S1 Se3 Sn1 Zr1, nanosheet | HSE06 | theoretical smallest valence-to-conduction band gap at the same k-point: 1.232 eV